WIr, (110) slab, ~8 Å thick, outermost Ir replaced by Rh by TASK → density of states within about 0.2 eV of the Fermi level 0.719 states/eV per atom
MgPd2 in Pnma, (001) surface, 12.2 Å film by HISS (remark: doubtful) → density of states within about 0.2 eV of the Fermi level 0.235 states/eV per atom
Sr2Ca2In2N in I41/amd, (110) facet, 9.1 Å thin film by r2SCAN+D3(BJ)-ATM → density of states within about 0.2 eV of the Fermi level 0.360 states/eV per atom
ScTi3 in Pmmn, (001) facet, 10.4 Å thin film by HISS → density of states within about 0.2 eV of the Fermi level 0.855 states/eV per atom
Ti2W3 in R-3m by DFT (r2SCAN) → density of states within about 0.2 eV of the Fermi level 1.075 states/eV per atom
Ag7In3 in C2/m, (100) facet, 21.9 Å thin film by BEEF-vdW → density of states within about 0.2 eV of the Fermi level 0.313 states/eV per atom
CuAl2Se4 in I-42m, (101) facet, 14.3 Å thin film by r2SCAN+SOC → density of states within about 0.2 eV of the Fermi level 0.691 states/eV per atom
CaIrP in I41md, (110) facet, 11.7 Å thin film by DFT (PBEsol) → density of states within about 0.2 eV of the Fermi level 0.358 states/eV per atom
Ni4ZnAl in C2/m, (100) surface, 15.3 Å film by hybrid DFT (HSE06) → density of states within about 0.2 eV of the Fermi level 0.455 states/eV per atom
MgYAuCu, (110) slab, slab thickness of about 7 Å by HISS+SOC (remark: doubtful) → density of states within about 0.2 eV of the Fermi level 0.403 states/eV per atom
Fe4Ir, (110) slab, approximately 9 Å thick, {310} in cubic notation, with ruthenium replacing the outermost iron by GAM → density of states within about 0.2 eV of the Fermi level 0.882 states/eV per atom, spin polarisation near the Fermi level -19.40 %, largest spin moment on one atom 3.051 μB
Nb5Cu in P4/mmm, (110) facet, 9.3 Å thin film by GAM → density of states within about 0.2 eV of the Fermi level 1.131 states/eV per atom
MnNi4Ge in C2/m, (100) surface, 3.7 Å film by DFT (PBEsol) (remark: doubtful) → density of states within about 0.2 eV of the Fermi level 0.865 states/eV per atom
ZrTiSi4 in P-1, (010) surface, 5.0 Å film by DFT (r2SCAN) → density of states within about 0.2 eV of the Fermi level 0.404 states/eV per atom
Ta3WRu2 in P4/mmm, (101) facet, 6.0 Å thin film by DFT (PBEsol) → density of states within about 0.2 eV of the Fermi level 1.093 states/eV per atom
TiNi2Si2 in P4/nmm, (100) surface, 7.1 Å film by DFT (r2SCAN) → density of states within about 0.2 eV of the Fermi level 0.630 states/eV per atom
HfAg in P4/nmm, (001) facet, 19.6 Å thin film by rev-vdW-DF2 → density of states within about 0.2 eV of the Fermi level 0.819 states/eV per atom
VSnSSe3 in Pm by rVV10 → density of states within about 0.2 eV of the Fermi level 0.504 states/eV per atom, spin polarisation near the Fermi level 38.40 %, largest spin moment on one atom 0.744 μB
Fe4CoPdNi2 in I4mm by DFT (LDA) → density of states within about 0.2 eV of the Fermi level 0.852 states/eV per atom, spin polarisation near the Fermi level -41.70 %, largest spin moment on one atom 2.639 μB
Ti4TaRu in C2/m by DFT (LDA) → density of states within about 0.2 eV of the Fermi level 1.225 states/eV per atom
WTi3C4 in I4/mmm, (100) facet, 6.4 Å thin film by DFT (PBEsol) → density of states within about 0.2 eV of the Fermi level 0.223 states/eV per atom
beta-iron monoboride in Pnma, (001) facet, 7.9 Å thin film by DFT (PBEsol) → density of states within about 0.2 eV of the Fermi level 0.677 states/eV per atom, spin polarisation near the Fermi level -43.70 %, largest spin moment on one atom 1.848 μB
Nb2VAu2 in I4/mmm, (001) facet, 7.6 Å thin film by r2SCAN+SOC (remark: doubtful) → density of states within about 0.2 eV of the Fermi level 0.994 states/eV per atom
BaRhTeO6, (11-20) slab, around 8 Å in thickness, indices relative to the ordered structure's axes, outermost O exchanged for Se by DFT (PBEsol) → density of states within about 0.2 eV of the Fermi level 0.397 states/eV per atom, spin polarisation near the Fermi level 45.92 %, largest spin moment on one atom 0.226 μB